DFT results

Within HSE06, interstitial C near the interface of SiO2 on the polar faces of 4H-SiC (2.2 Å into the amorphous SiO2 from interface 2, the C face, (000-1), of 4H-SiC against SiO2, bonded to 2 O + 1 Si at charge +2, bonded to 1 O + 2 Si at charge -2) (remark: one site in one model; this method missed its lab check) is found to have a C-13 isotropic hyperfine constant (A_iso) on the maximum-spin atom, charge state -1 of 132.0 MHz.